crystal  symmetry  case  theory  remark  result  observed
monoclinic scandium sesquioxide  -  -  HISS  -  calculated width of the largest electronic gap close to E$_{F}$ 6.131 eV; calculated energy gap between occupied and unoccupied states 6.131 eV  Sc2O3 (Ia-3): band gap 6.0 eV (approximate)
B-diniobium pentoxide  C2/c  calcium-for-niobium substitution (CaNb), on 1 of 8 sublattice sites  HSE06 hybrid DFT  doubtful: the cell isn't fully relaxed  calculated width of the largest electronic gap close to E$_{F}$ 2.162 eV; calculated energy gap between occupied and unoccupied states 2.162 eV; total magnetization of the cell 1 Bohr magnetons; largest atomic spin magnetic moment 1.062 Bohr magnetons  undoped Nb2O5 (amorphous): band gap 3.4 eV
Ba2LaRuO6  R-3  neutral La-on-Ba antisite, 30-atom cell  BEEF-vdW  not the ground state; doubtful: the moment doesn't fit the electron count, so bands are partly filled on this k-mesh  calculated width of the largest electronic gap close to E$_{F}$ 1.602 eV; calculated energy gap between occupied and unoccupied states 0.000 eV  -
Mg7ZnO8  Cm  neutral Mg vacancy (site 6 of 7), 32-atom cell  B1WC  -  calculated width of the largest electronic gap close to E$_{F}$ 2.412 eV; calculated energy gap between occupied and unoccupied states 1.245 eV; total magnetization of the cell 2 Bohr magnetons; largest atomic spin magnetic moment 0.544 Bohr magnetons  -
ZrSe2Br2  C2/m  Cl substituting for Br, 1 in 12  rVV10  -  calculated width of the largest electronic gap close to E$_{F}$ 0.908 eV; calculated energy gap between occupied and unoccupied states 0.908 eV  -
Rb$_{2}$NaIrCl$_{6}$  I4/m  neutral chlorine monovacancy (VCl) (6-fold site), 30-atom supercell  RS-DDH  -  calculated width of the largest electronic gap close to E$_{F}$ 3.409 eV; calculated energy gap between occupied and unoccupied states 3.409 eV; total magnetization of the cell 1 Bohr magnetons; largest atomic spin magnetic moment 0.692 Bohr magnetons  -
Al$_{4}$P$_{2}$AsSb  Amm2  neutral antisite arsenic on the antimony sublattice (AsSb), 48-atom supercell  M08-SO  -  calculated width of the largest electronic gap close to E$_{F}$ 3.013 eV; calculated energy gap between occupied and unoccupied states 3.013 eV  -
BeZnI4  I222  Cu substituting for Zn, 1 in 8  r2SCAN meta-GGA  -  calculated width of the largest electronic gap close to E$_{F}$ 2.951 eV; calculated energy gap between occupied and unoccupied states 0.514 eV  -
Zr$_{3}$SSe$_{5}$  P3m1  neutral oxygen in an interstitial position ($\mathrm{O_{i}}$), 36-atom supercell  DD-RSH-CAM  -  calculated width of the largest electronic gap close to E$_{F}$ 0.727 eV; calculated energy gap between occupied and unoccupied states 0.727 eV  -
HfTiS$_{2}$Se$_{2}$  C2/m  neutral antisite hafnium on the titanium sublattice (HfTi), 36-atom supercell  HSE06+D3(BJ)  -  calculated width of the largest electronic gap close to E$_{F}$ 0.633 eV; calculated energy gap between occupied and unoccupied states 0.633 eV  -
Sr2CN2ClBr  Cm  -  r2SCAN0  -  calculated width of the largest electronic gap close to E$_{F}$ 6.343 eV; calculated energy gap between occupied and unoccupied states 6.343 eV  -
In3Ga4AlAs8  Cm  neutral In vacancy (site 2 of 3), 32-atom cell  HSE06 hybrid DFT  -  calculated width of the largest electronic gap close to E$_{F}$ 0.691 eV; calculated energy gap between occupied and unoccupied states 0.000 eV  -
Al7P5As2  Cm  Cd substituting for Al (site 6 of 7), 1 in 21  DFT (PBEsol)  -  calculated width of the largest electronic gap close to E$_{F}$ 1.319 eV; calculated energy gap between occupied and unoccupied states 0.000 eV  -
MgCdZn8Te10  P1  neutral Te vacancy (site 7 of 10), 40-atom cell  DD-r2SCANH  -  calculated width of the largest electronic gap close to E$_{F}$ 2.188 eV; calculated energy gap between occupied and unoccupied states 2.188 eV  -
KH$_{4}$F$_{5}$  I4$_{1}$/a  -  HSE06 hybrid DFT  -  calculated width of the largest electronic gap close to E$_{F}$ 9.800 eV; calculated energy gap between occupied and unoccupied states 9.800 eV  -
post-titanite CaGe$_{2}$O$_{5}$  -  cadmium-for-calcium substitution (CdCa), on 1 of 4 sublattice sites  DD-r2SCANH  -  calculated width of the largest electronic gap close to E$_{F}$ 5.963 eV; calculated energy gap between occupied and unoccupied states 5.963 eV  -